Simulation summary

Q: What does GW (G0W0 from HSE06) give for BaSrScNbO6 [Cm] (+1% biaxial strain in the (001) plane, other dimensions held)?
A: The calculated band-gap energy is 4.86 eV.

Q: What does r2SCAN+SOC give for W3C2 [R-3c]?
A: The average volume per atom is 11.7 Å3/atom.

Task: estimate the r²SCAN result for Pd6TaW [Cmmm].
Answer: mass density 13.91 g/cm^3, ⟨dNN⟩ 2.724 Å, cell parameter a 5.474 Å, b-axis lattice constant 7.990 Å, cell parameter along the c axis 5.475 Å and mean interatomic distance between tantalum and its 12 nearest neighbouring atoms 2.771 Å

Q: What does GGA-PBEsol give for Cu3HfS4 [I-42m]?
A: The calculated band-gap energy is 0.00 eV.